## RuAl (Pm-3m), Br trapped at a vacancy of Al, Br next to 8 Ru and 6 Al
r²SCAN results
Br LVM energy (lowest of 3 modes, fixed host): 21 meV
second-lowest of the three local vibrational mode energies of Br (host atoms fixed): 21 meV
ħω_max of the three Br modes (fixed host): 21 meV